DFT results

Within HSE, O on C's site with added H near the interface of nitrided SiO2 on the polar faces of 4H-SiC (0.9 Å into the 4H-SiC from interface 1, the Si face, (0001), of 4H-SiC against nitrided SiO2) (remark: one site in one model; not checked against measurements) is found to have an energy gained by moving H from an interstitial site 4.9 Å into 4H-SiC to the bound site, EF at the valence-band edge of 4H-SiC of 0.71 eV, an E_bind(H) w.r.t. H_i 4.9 Å into 4H-SiC, positive if bound, EF = E_midgap of 4H-SiC of 2.42 eV and a H trapping energy relative to the H interstitial 4.9 Å into 4H-SiC (positive = bound), EF = EC of 4H-SiC of 1.20 eV.